Within rev-vdW-DF2 on r²SCAN+rVV10 geometries, one N2 molecule in amorphous SiO2 of ordinary density, built by bond switching (remark: the same calculation in r2SCAN+rVV10 missed its lab check on average over such films; the glass is a bond-switching model; in some cells the top is approximate, as no saddle converged) is found to have a barrier to permeation (highest point of the easiest path through the glass, relative to the free gas, median over 5 cells) of 0.85 eV and a barrier to diffusion (highest point of the easiest path through the glass, relative to the lowest site, median over 5 cells) of 1.02 eV.